First-principles data

Within r2SCAN, a neutral Nb antisite on the Co site in intermetallic NbRhCo4 (F-43m) (24-atom cell, from the pure elements) is found to have an E_f of 0.94 eV. A neutral vacancy on the Ge sublattice in YIr6Ge3Si (P-6m2) (33-atom cell, from the pure elements) was studied in PET-OMAD-S (machine-learned potential), where its E_f equals 3.01 eV. Within HSE06, a neutral S-on-Se antisite (site 5 of 5) in Be2Zn4SSe5 (P3m1) (48-atom cell, from the pure elements) is found to have an E_f of -0.07 eV. Within r2SCAN, a neutral vacancy on the N sublattice (next to 4 Ge) in HfGe5N8 (R-3m) (28-atom cell, from the pure elements) is found to have an E_f of 2.87 eV. Within r2SCAN, a neutral O interstitial in In3Ga2AlSb6 (P2) (24-atom cell, from the pure elements) is found to have an E_f of -2.21 eV. A neutral Te antisite on the Se site in Mo2S2SeTe (R3m) (24-atom cell, from the pure elements) was studied in PET-OMAD-S (machine-learned potential) (remark: doubtful: it includes the strain energy of another functional's geometry), where its E_f equals 0.66 eV. A neutral Ge antisite on the Ag site (site 3 of 3) in strontium silver tin germanide (Sr2Ag4SnGe3) (P-4m2) (30-atom cell, from the pure elements) was studied in PBEsol (remark: doubtful), where its E_f equals 0.08 eV. A neutral vacancy on the Mg sublattice in sodium magnesium bismuth oxide (Na3Mg2BiO6) (C2/m) (36-atom cell, from the pure elements) was studied in PBEsol, where its E_f equals 8.70 eV. A neutral H interstitial in InAl2N3 (Imm2) (54-atom cell, from the pure elements) was studied in LDA (remark: doubtful: it includes the strain energy of another functional's geometry), where its E_f equals 1.47 eV. Within LDA, a neutral vacancy on the Nb sublattice in lithium scandium niobium oxide (LiSc2NbO6) (R3) (40-atom cell, from the pure elements) (remark: doubtful: it includes the strain energy of another functional's geometry) is found to have an E_f of 17.98 eV. A neutral vacancy on the Cd sublattice in Rb2Cd2OSe2 (C2/m) (28-atom cell, from the pure elements) was studied in vdW-DF-cx (remark: doubtful: it includes the strain energy of another functional's geometry), where its E_f equals 3.48 eV. A neutral vacancy on the Cs sublattice in cesium gold cadmium selenide (CsAuCdSe2) (C2/m) (30-atom cell, from the pure elements) was studied in mBEEF (remark: doubtful: it includes the strain energy of another functional's geometry), where its E_f equals 3.32 eV. A neutral Co vacancy in CoF2 (Pa-3) (24-atom cell, F-rich) was studied in r2SCAN (remark: not the ground state; doubtful: the run may have ended in a false, metastable or unconverged electronic or spin state), where its E_f equals -6.32 eV. A neutral vacancy on the Co sublattice (site 2 of 5) in intermetallic Fe5Co5PtNi (Imm2) (24-atom cell, from the pure elements) was studied in PET-OMat-S (machine-learned potential), where its E_f equals 1.34 eV. Within r2SCAN+SOC, a neutral F vacancy in Ca5NbN4F2 (Amm2) (36-atom cell, from the pure elements) (remark: doubtful: it includes the strain energy of another functional's geometry) is found to have an E_f of 5.58 eV. Within LDA, a neutral vacancy on the Br sublattice (site 2 of 3) in La4Br5Cl (C2/m) (30-atom cell, from the pure elements) (remark: doubtful: it includes the strain energy of another functional's geometry) is found to have an E_f of 4.52 eV. A neutral vacancy on the P sublattice in strontium tin phosphide (Sr4SnP) (P4/mmm) (24-atom cell, from the pure elements) was studied in r2SCAN, where its E_f equals 4.08 eV. A neutral Sc antisite on the La site in lanthanum scandium oxide (LaSc2O4) (Fd-3m) (56-atom cell, from the pure elements) was studied in r2SCAN, where its E_f equals -0.03 eV. A neutral native Ga interstitial in intermetallic CaTi2Ga4 (I4/mmm) (28-atom cell, from the pure elements) was studied in r2SCAN, where its E_f equals 2.55 eV. A neutral B vacancy in ScMnFeB2 (I-4m2) (25-atom cell, from the pure elements) was studied in HSE06 (remark: doubtful: it includes the strain energy of another functional's geometry), where its E_f equals 1.80 eV. A neutral In antisite on the Ag site in intermetallic AgIn (P6/mmm) (36-atom cell, In-rich) was studied in r2SCAN (remark: doubtful), where its E_f equals 0.41 eV. Within HSE06, a neutral In-on-Cu antisite (site 2 of 4) in HfCu8In3 (P1) (36-atom cell, from the pure elements) (remark: doubtful: it includes the strain energy of another functional's geometry) is found to have an E_f of 1.39 eV. Within r2SCAN, a neutral vacancy on the Al sublattice (next to 2 As and 2 Sb) in In4Al4As3Sb5 (Cm) (32-atom cell, from the pure elements) is found to have an E_f of 3.15 eV. A neutral vacancy on the B sublattice (3-fold site) in CaB2S4 (Cc) (42-atom cell, from the pure elements) was studied in LDA (remark: doubtful: it includes the strain energy of another functional's geometry), where its E_f equals 2.31 eV.